First-principles data

Compound & Symmetry & System & Functional & Result & observed \\
\hline
Cd$_{2}$GaNaO$_{4}$ & No. 121 & - & HSE06 & ΔH$_{f}$ -1.49 eV/atom & - \\
C$_{14}$H$_{8}$S$_{2}$ & No. 14 & P = 8 GPa & r2SCAN+D3(BJ) & volume 8.4 Å^3/atom & - \\
ordered CdS$_{0.5}$Se$_{0.5}$ & No. 66 & - & HSE06 & ΔH$_{f}$ -0.60 eV/atom & - \\
Co$_{4}$Ni$_{5}$Pt & No. 38 & - & PBEsol & volume 10.9 Å^3/atom & - \\
Mo$_{8}$Nb$_{2}$Ta & No. 12 & - & SevenNet-l3i5 (machine-learned potential) & lowest zone-center optical phonon frequency (negative if imaginary) 99.80 cm^-1 & - \\
FeS$_{2}$Se$_{2}$W & No. 12 & - & rVV10 & magnetization M 0.34 Bohr magnetons per atom & - \\
Ge$_{3}$SiVW & No. 5 & - & MS0 & DOS within ~0.2 eV of E$_{F}$ 0.512 states/eV per atom & - \\
Ge$_{3}$Pu & No. 123 & - & PBEsol+SOC & DOS within ~0.4 eV of E$_{F}$ 1.060 states/eV per atom; maximum spin magnetic moment on a single atom 4.261 μB; magnitude of the largest atomic orbital magnetic moment 1.785 μB & - \\
CdPtSn & No. 216 & - & MACE-MPA-0 (machine-learned potential) & ΔH$_{f}$ -0.40 eV/atom & - \\
Co$_{8}$NbTaW$_{2}$ & No. 156 & -4.5% axial strain in the [1$\bar{1}$00] direction & HISS+SOC & DOS within ~0.4 eV of E$_{F}$ 0.600 states/eV per atom & - \\
Cl$_{5}$Cs$_{2}$In & No. 123 & - & PBEsol & calculated electronic band gap 2.89 eV & - \\
Ba3FeNb2O9 & P-3m1 & - & AM05 & magnetization M 0.27 Bohr magnetons per atom & - \\
Mo$_{2}$O$_{8}$Zr & No. 12 & +0.8% axial strain in the [001] direction & vdW-DF-cx & electron band mass 0.97 m_0 & - \\
ordered GaP$_{0.2}$As$_{0.8}$ & No. 166 & - & PBEsol & volume 18.2 Å^3/atom & - \\
GeLi$_{2}$Se$_{4}$Sn & No. 121 & - & PBEsol & calculated electronic band gap 1.25 eV & - \\
NiAs-type BaO & P63/mmc & -0.8% biaxial strain in the (11-20) plane & HSE06 & lattice parameter along the a axis 3.765 Å; unit-cell parameter c 6.541 Å; crystal density 6.295 g/cm³; nearest-neighbor distance averaged over all atoms 2.712 Å; shortest bond length from Ba to its first coordination sphere 2.712 Å; maximum first-shell bond length around barium 2.734 Å & unstrained BaO (cubic, Fm-3m): density = 5.992 g/cm³ (single crystal, 298 K) \\